Calculated properties

A (100)-cut slab of IrZn₈ (about 8 Å thick ({110} on the underlying cubic axes)) was studied in PBEsol, where its DOS near EF (about ±0.2 eV) equals 0.320 states/eV per atom.

The (110) surface of inverse Heusler Mn2FeAl [F-43m] (6.0 Å film) was studied in PBEsol+DMFT, where its largest long-lived d-shell local moment in the paramagnetic state equals 3.152 μB and its instantaneous d-shell moment (maximum over sites) equals 3.385 μB.